formula & case & theory & average length of the stretching bonds [Å] \\
\hline
low-cristobalite SiO$_2$(101) (single-silanol coverage: 4.9 nm⁻²) & band of the O-H stretch of weakly hydrogen-bonded OH bonded to Si (one mode per cell) at the reacting site before the step Zn-O-H* + Hf(NMe2)4 → Zn-O-Hf(NMe2)3* + HNMe2 (earlier: ZnMe2 binds at O-H and loses Me as CH4, then H2O replaces the grafted group's Me with OH, releasing CH4), computational cell 1.6 nm² in area & rev-vdW-DF2 & 0.980 \\